With r2SCAN+rVV10, we obtain for amorphous Zr43Ti38Nb19 oxide (remark: a learned potential made the glass; this method failed its lab check; its conductivities tend to be low) a vibrational thermal conductivity at 100 K in the Allen–Feldman model of 0.478 W/mK, a vibrational thermal conductivity at 150 K in the Allen–Feldman model of 0.690 W/mK, a vibrational thermal conductivity at 200 K in the Allen–Feldman model of 0.845 W/mK, a vibrational thermal conductivity at 250 K in the Allen–Feldman model of 0.956 W/mK, a vibrational thermal conductivity at 400 K in the Allen–Feldman model of 1.13 W/mK and a vibrational thermal conductivity at 500 K in the Allen–Feldman model of 1.19 W/mK.

Calculations on amorphous C82Si18 at 2.303 g/cm³ with r2SCAN+rVV10 (remark: a learned potential made the glass; this method failed its lab check; its conductivities tend to be low) yield a vibrational thermal conductivity at 600 K in the Allen–Feldman model of 1.64 W/mK.

Calculations on non-crystalline Al0.55Si0.45O0.83N0.6 with r2SCAN+rVV10 (remark: a learned potential made the glass; this method failed its lab check; its conductivities tend to be low) yield a vibrational thermal conductivity at 100 K in the Allen–Feldman model of 0.513 W/mK, a vibrational thermal conductivity at 150 K in the Allen–Feldman model of 0.811 W/mK, a vibrational thermal conductivity at 200 K in the Allen–Feldman model of 1.04 W/mK, a vibrational thermal conductivity at 250 K in the Allen–Feldman model of 1.20 W/mK, a vibrational thermal conductivity at 400 K in the Allen–Feldman model of 1.49 W/mK and a vibrational thermal conductivity at 500 K in the Allen–Feldman model of 1.59 W/mK.

With r2SCAN+rVV10, we obtain for non-crystalline Ge50Te30In20 (remark: a learned potential made the glass; this method failed its lab check; its conductivities tend to be low) a vibrational thermal conductivity at 600 K in the Allen–Feldman model of 0.204 W/mK.

With r2SCAN+rVV10, we obtain for non-crystalline (HfO2)0.57(TiO2)0.23(MgO)0.2 (remark: a learned potential made the glass; this method failed its lab check; its conductivities tend to be low) a vibrational thermal conductivity at 600 K in the Allen–Feldman model of 1.04 W/mK.

Calculations on non-crystalline (Al2O3)0.562(ZrO2)0.438 with r2SCAN+rVV10 (remark: a learned potential made the glass; this method failed its lab check; its conductivities tend to be low) yield a vibrational thermal conductivity at 100 K in the Allen–Feldman model of 0.489 W/mK, a vibrational thermal conductivity at 150 K in the Allen–Feldman model of 0.755 W/mK, a vibrational thermal conductivity at 200 K in the Allen–Feldman model of 0.960 W/mK, a vibrational thermal conductivity at 250 K in the Allen–Feldman model of 1.11 W/mK, a vibrational thermal conductivity at 400 K in the Allen–Feldman model of 1.37 W/mK and a vibrational thermal conductivity at 500 K in the Allen–Feldman model of 1.45 W/mK.

With r2SCAN+rVV10, we obtain for amorphous H40N30B20Si10 at 1.727 g/cm³ (remark: a learned potential made the glass; this method failed its lab check; its conductivities tend to be low) a vibrational thermal conductivity at 600 K in the Allen–Feldman model of 0.820 W/mK.

Calculations on non-crystalline Ge8Sb8Te84 (at.%) with r2SCAN+rVV10 (remark: a learned potential made the glass; this method failed its lab check; its conductivities tend to be low) yield a vibrational thermal conductivity at 100 K in the Allen–Feldman model of 0.129 W/mK, a vibrational thermal conductivity at 150 K in the Allen–Feldman model of 0.133 W/mK, a vibrational thermal conductivity at 200 K in the Allen–Feldman model of 0.134 W/mK, a vibrational thermal conductivity at 250 K in the Allen–Feldman model of 0.135 W/mK, a vibrational thermal conductivity at 400 K in the Allen–Feldman model of 0.136 W/mK and a vibrational thermal conductivity at 500 K in the Allen–Feldman model of 0.136 W/mK.

With r2SCAN+rVV10, we obtain for non-crystalline (Al2O3)0.493(SiO2)0.507 (remark: a learned potential made the glass; this method failed its lab check; its conductivities tend to be low) a vibrational thermal conductivity at 600 K in the Allen–Feldman model of 1.48 W/mK.

With r2SCAN+rVV10, we obtain for non-crystalline Ge10Sb24Se66 (at.%) (remark: a learned potential made the glass; this method failed its lab check; its conductivities tend to be low) a vibrational thermal conductivity at 100 K in the Allen–Feldman model of 0.135 W/mK, a vibrational thermal conductivity at 150 K in the Allen–Feldman model of 0.142 W/mK, a vibrational thermal conductivity at 200 K in the Allen–Feldman model of 0.145 W/mK, a vibrational thermal conductivity at 250 K in the Allen–Feldman model of 0.147 W/mK, a vibrational thermal conductivity at 400 K in the Allen–Feldman model of 0.149 W/mK and a vibrational thermal conductivity at 500 K in the Allen–Feldman model of 0.149 W/mK.

Calculations on non-crystalline (TiO2)0.743(Nb2O5)0.047(TeO2)0.209 with r2SCAN+rVV10 (remark: a learned potential made the glass; this method failed its lab check; its conductivities tend to be low) yield a vibrational thermal conductivity at 600 K in the Allen–Feldman model of 1.08 W/mK.

Calculations on non-crystalline (Ta2O5)0.279(Al2O3)0.271(HfO2)0.45 with r2SCAN+rVV10 (remark: a learned potential made the glass; this method failed its lab check; its conductivities tend to be low) yield a vibrational thermal conductivity at 600 K in the Allen–Feldman model of 0.920 W/mK.

With r2SCAN+rVV10, we obtain for non-crystalline GeO2–SiO2 (58 mol% GeO2, 42 mol% SiO2) (remark: a learned potential made the glass; this method failed its lab check; its conductivities tend to be low) a vibrational thermal conductivity at 100 K in the Allen–Feldman model of 0.394 W/mK, a vibrational thermal conductivity at 150 K in the Allen–Feldman model of 0.501 W/mK, a vibrational thermal conductivity at 200 K in the Allen–Feldman model of 0.565 W/mK, a vibrational thermal conductivity at 250 K in the Allen–Feldman model of 0.608 W/mK, a vibrational thermal conductivity at 400 K in the Allen–Feldman model of 0.684 W/mK and a vibrational thermal conductivity at 500 K in the Allen–Feldman model of 0.712 W/mK.

Calculations on amorphous Hf71Ta29 oxide with r2SCAN+rVV10 (remark: a learned potential made the glass; this method failed its lab check; its conductivities tend to be low) yield a vibrational thermal conductivity at 600 K in the Allen–Feldman model of 0.984 W/mK.

With r2SCAN+rVV10, we obtain for non-crystalline Si0.91Mg0.09O0.59N0.88 (remark: a learned potential made the glass; this method failed its lab check; its conductivities tend to be low) a vibrational thermal conductivity at 100 K in the Allen–Feldman model of 0.457 W/mK, a vibrational thermal conductivity at 150 K in the Allen–Feldman model of 0.722 W/mK, a vibrational thermal conductivity at 200 K in the Allen–Feldman model of 0.923 W/mK, a vibrational thermal conductivity at 250 K in the Allen–Feldman model of 1.07 W/mK, a vibrational thermal conductivity at 400 K in the Allen–Feldman model of 1.34 W/mK and a vibrational thermal conductivity at 500 K in the Allen–Feldman model of 1.44 W/mK.